{"compound": "ordered W0.5Mo0.5Si", "space_group": "P4mm", "method": "r2SCAN meta-GGA", "in-plane ρλ product [10⁻¹⁶ Ω m²]": 19.35, "ρ × λ parallel to the c axis [10⁻¹⁶ Ω m²]": 26.19}
{"compound": "LaScZn4", "space_group": "P6/mmm", "method": "GGA-PBEsol", "in-plane ρλ product [10⁻¹⁶ Ω m²]": 13.98, "ρ × λ parallel to the c axis [10⁻¹⁶ Ω m²]": 15.71, "Voigt-Reuss-Hill Poisson ratio ν_VRH": 0.283, "polycrystalline longitudinal sound velocity [km s⁻¹]": 4.470, "polycrystalline shear wave velocity [km s⁻¹]": 2.457, "θ_D from elastic constants [K]": 302.8}
{"compound": "CdNi2Ga", "space_group": "P4/mmm", "method": "r2SCAN meta-GGA", "in-plane ρλ product [10⁻¹⁶ Ω m²]": 7.800, "ρ × λ parallel to the c axis [10⁻¹⁶ Ω m²]": 9.305}
{"compound": "rock-salt ZrN", "space_group": "Fm-3m", "system": "-3% biaxial strain in the (111) plane", "method": "r2SCAN+D3(BJ)", "in-plane ρλ product [10⁻¹⁶ Ω m²]": 6.943, "ρ × λ parallel to the c axis [10⁻¹⁶ Ω m²]": 6.890, "strain energy E_s [meV per atom]": 31.58, "direction-averaged in-plane stress σ_ip (positive for tension) [GPa]": -14.95}
{"compound": "Co2SnGe2", "space_group": "P-3m1", "method": "GGA-PBEsol", "in-plane ρλ product [10⁻¹⁶ Ω m²]": 26.45, "ρ × λ parallel to the c axis [10⁻¹⁶ Ω m²]": 12.06, "Voigt-Reuss-Hill Poisson ratio ν_VRH": 0.358, "polycrystalline longitudinal sound velocity [km s⁻¹]": 4.803, "polycrystalline shear wave velocity [km s⁻¹]": 2.257, "θ_D from elastic constants [K]": 306.6}
{"compound": "Ni2Si2Ta", "space_group": "I4/mmm", "method": "GGA-PBEsol", "in-plane ρλ product [10⁻¹⁶ Ω m²]": 14.60, "ρ × λ parallel to the c axis [10⁻¹⁶ Ω m²]": 11.10, "Voigt-Reuss-Hill Poisson ratio ν_VRH": 0.330, "polycrystalline longitudinal sound velocity [km s⁻¹]": 5.938, "polycrystalline shear wave velocity [km s⁻¹]": 2.994, "θ_D from elastic constants [K]": 429.7}
{"compound": "GaTaTiZn", "space_group": "I-4m2", "method": "r2SCAN meta-GGA", "in-plane ρλ product [10⁻¹⁶ Ω m²]": 8.715, "ρ × λ parallel to the c axis [10⁻¹⁶ Ω m²]": 19.19}
{"compound": "Ag2AuIn", "space_group": "P4/mmm", "method": "r2SCAN meta-GGA", "in-plane ρλ product [10⁻¹⁶ Ω m²]": 8.774, "ρ × λ parallel to the c axis [10⁻¹⁶ Ω m²]": 10.44}
{"compound": "CHf2Sb", "space_group": "R-3m", "system": "on the lattice of Ti2CSb", "method": "GGA-PBEsol", "in-plane ρλ product [10⁻¹⁶ Ω m²]": 8.227, "ρ × λ parallel to the c axis [10⁻¹⁶ Ω m²]": 17.44}
{"compound": "PtRh3Sr2", "space_group": "R-3m", "method": "GGA-PBEsol", "in-plane ρλ product [10⁻¹⁶ Ω m²]": 12.80, "ρ × λ parallel to the c axis [10⁻¹⁶ Ω m²]": 12.88, "Voigt-Reuss-Hill Poisson ratio ν_VRH": 0.312, "polycrystalline longitudinal sound velocity [km s⁻¹]": 4.490, "polycrystalline shear wave velocity [km s⁻¹]": 2.346, "θ_D from elastic constants [K]": 294.6}
{"compound": "HfPdAl2", "space_group": "P4/mmm", "method": "r2SCAN meta-GGA", "in-plane ρλ product [10⁻¹⁶ Ω m²]": 12.11, "ρ × λ parallel to the c axis [10⁻¹⁶ Ω m²]": 11.94}
{"compound": "N3VW2", "space_group": "R32", "method": "GGA-PBEsol", "in-plane ρλ product [10⁻¹⁶ Ω m²]": 7.202, "ρ × λ parallel to the c axis [10⁻¹⁶ Ω m²]": 5.982, "Voigt-Reuss-Hill Poisson ratio ν_VRH": 0.251, "polycrystalline longitudinal sound velocity [km s⁻¹]": 7.274, "polycrystalline shear wave velocity [km s⁻¹]": 4.195, "θ_D from elastic constants [K]": 654.5}
{"compound": "AlZr", "space_group": "P4/mmm", "method": "WC", "in-plane ρλ product [10⁻¹⁶ Ω m²]": 8.389, "ρ × λ parallel to the c axis [10⁻¹⁶ Ω m²]": 13.27}
{"compound": "IrRhW2", "space_group": "I4/mmm", "method": "r2SCAN meta-GGA", "in-plane ρλ product [10⁻¹⁶ Ω m²]": 7.900, "ρ × λ parallel to the c axis [10⁻¹⁶ Ω m²]": 9.710}
{"compound": "Mo2SnC", "space_group": "P-6m2", "system": "on the lattice of Mo2GaC", "method": "GGA-PBEsol", "in-plane ρλ product [10⁻¹⁶ Ω m²]": 6.420, "ρ × λ parallel to the c axis [10⁻¹⁶ Ω m²]": 9.294}
{"compound": "AlTa", "space_group": "P4/nmm", "method": "r2SCAN meta-GGA", "in-plane ρλ product [10⁻¹⁶ Ω m²]": 9.960, "ρ × λ parallel to the c axis [10⁻¹⁶ Ω m²]": 12.93}
{"compound": "NbZn2", "space_group": "P6/mmm", "method": "r2SCAN meta-GGA", "in-plane ρλ product [10⁻¹⁶ Ω m²]": 55.17, "ρ × λ parallel to the c axis [10⁻¹⁶ Ω m²]": 9.449}
{"compound": "Pt3Ru", "space_group": "P4/mmm", "method": "r2SCAN meta-GGA", "in-plane ρλ product [10⁻¹⁶ Ω m²]": 4.729, "ρ × λ parallel to the c axis [10⁻¹⁶ Ω m²]": 7.886}
{"compound": "AlPd3", "space_group": "I4/mmm", "method": "r2SCAN meta-GGA", "in-plane ρλ product [10⁻¹⁶ Ω m²]": 12.70, "ρ × λ parallel to the c axis [10⁻¹⁶ Ω m²]": 8.139}
{"compound": "IrLa2", "space_group": "P-3m1", "method": "SOGGA", "in-plane ρλ product [10⁻¹⁶ Ω m²]": 21.09, "ρ × λ parallel to the c axis [10⁻¹⁶ Ω m²]": 20.98}
{"compound": "Mo3Nb2", "space_group": "I4/mmm", "method": "GGA-PBEsol", "in-plane ρλ product [10⁻¹⁶ Ω m²]": 7.476, "ρ × λ parallel to the c axis [10⁻¹⁶ Ω m²]": 8.886, "Voigt-Reuss-Hill Poisson ratio ν_VRH": 0.324, "polycrystalline longitudinal sound velocity [km s⁻¹]": 6.144, "polycrystalline shear wave velocity [km s⁻¹]": 3.138, "θ_D from elastic constants [K]": 414.4, "lab value": "Nb0.4Mo0.6 (alloy, bcc, Im-3m): Debye temperature 429 K (calorimetric)"}
{"compound": "ZrVAl2", "space_group": "I4/mmm", "system": "on the lattice of TiVAl2", "method": "GGA-PBEsol", "in-plane ρλ product [10⁻¹⁶ Ω m²]": 10.47, "ρ × λ parallel to the c axis [10⁻¹⁶ Ω m²]": 10.31}
{"compound": "TaTi3", "space_group": "I4/mmm", "system": "on the lattice of TaAl3", "method": "GGA-PBEsol", "in-plane ρλ product [10⁻¹⁶ Ω m²]": 7.215, "ρ × λ parallel to the c axis [10⁻¹⁶ Ω m²]": 5.106}
{"compound": "NiTa2Ti", "space_group": "P4mm", "system": "on the lattice of Zr2TiNi", "method": "GGA-PBEsol", "in-plane ρλ product [10⁻¹⁶ Ω m²]": 10.46, "ρ × λ parallel to the c axis [10⁻¹⁶ Ω m²]": 20.06}
{"compound": "AuCu2Y3", "space_group": "P4/mmm", "method": "GGA-PBEsol", "in-plane ρλ product [10⁻¹⁶ Ω m²]": 11.38, "ρ × λ parallel to the c axis [10⁻¹⁶ Ω m²]": 15.07, "Voigt-Reuss-Hill Poisson ratio ν_VRH": 0.312, "polycrystalline longitudinal sound velocity [km s⁻¹]": 4.092, "polycrystalline shear wave velocity [km s⁻¹]": 2.137, "θ_D from elastic constants [K]": 258.4}
{"compound": "CuIr2Mo", "space_group": "P4/mmm", "method": "r2SCAN meta-GGA", "in-plane ρλ product [10⁻¹⁶ Ω m²]": 5.122, "ρ × λ parallel to the c axis [10⁻¹⁶ Ω m²]": 7.340}
{"compound": "AgRu2Ta", "space_group": "I-4m2", "method": "r2SCAN meta-GGA", "in-plane ρλ product [10⁻¹⁶ Ω m²]": 9.417, "ρ × λ parallel to the c axis [10⁻¹⁶ Ω m²]": 13.05}
{"compound": "SnTiZr", "space_group": "P4/nmm", "method": "GGA-PBEsol", "in-plane ρλ product [10⁻¹⁶ Ω m²]": 10.22, "ρ × λ parallel to the c axis [10⁻¹⁶ Ω m²]": 40.52, "Voigt-Reuss-Hill Poisson ratio ν_VRH": 0.354}
{"compound": "IrTa2", "space_group": "I4/mmm", "method": "r2SCAN meta-GGA", "in-plane ρλ product [10⁻¹⁶ Ω m²]": 6.251, "ρ × λ parallel to the c axis [10⁻¹⁶ Ω m²]": 8.627}
{"compound": "AgCuSrZn", "space_group": "R3m", "method": "GGA-PBEsol", "in-plane ρλ product [10⁻¹⁶ Ω m²]": 9.430, "Voigt-Reuss-Hill Poisson ratio ν_VRH": 0.306, "polycrystalline longitudinal sound velocity [km s⁻¹]": 3.603, "polycrystalline shear wave velocity [km s⁻¹]": 1.904, "θ_D from elastic constants [K]": 226.9}
{"compound": "BBaGe2Ru2", "space_group": "P4/mmm", "method": "GGA-PBEsol", "in-plane ρλ product [10⁻¹⁶ Ω m²]": 19.45, "ρ × λ parallel to the c axis [10⁻¹⁶ Ω m²]": 27.42, "Voigt-Reuss-Hill Poisson ratio ν_VRH": 0.206, "polycrystalline longitudinal sound velocity [km s⁻¹]": 4.998, "polycrystalline shear wave velocity [km s⁻¹]": 3.041, "θ_D from elastic constants [K]": 383.5}
{"compound": "AuIn2Ni2", "space_group": "P3m1", "method": "GGA-PBEsol", "in-plane ρλ product [10⁻¹⁶ Ω m²]": 8.461, "ρ × λ parallel to the c axis [10⁻¹⁶ Ω m²]": 17.08, "Voigt-Reuss-Hill Poisson ratio ν_VRH": 0.347, "polycrystalline longitudinal sound velocity [km s⁻¹]": 4.134, "polycrystalline shear wave velocity [km s⁻¹]": 2.001, "θ_D from elastic constants [K]": 262.5}